DFT results

Cs₂LaO₄Y (space group P2/m) by SCAN+rVV10 → conduction-band effective mass 0.50 m₀
Al₂As₃B₄PSb₂ (space group Cm) by GGA-PBEsol (remark: doubtful) → conduction-band effective mass 0.32 m₀
AuBiCs₃Rb₂Sb (space group R3m) by HSE → conduction-band effective mass 0.18 m₀
Cl₆KNaSr₂ (space group R3), ε_biax = -2.4% in the (10-10) plane by GGA-PBEsol → conduction-band effective mass 0.43 m₀
LaN₂O₂SiY (space group P3m1) by DFT-LDA → conduction-band effective mass 0.41 m₀
Be₄MgSSe₄ (space group R3m), ε_biax = +3% in the (10-10) plane by GGA-PBEsol → conduction-band effective mass 0.39 m₀
Al₇P₆Sb (space group Cm) by GGA-PBEsol (remark: doubtful) → conduction-band effective mass 0.32 m₀
Al₄As₄BP (space group Imm2), in the Ga₄BPAs₄ lattice by GGA-PBEsol → conduction-band effective mass 0.34 m₀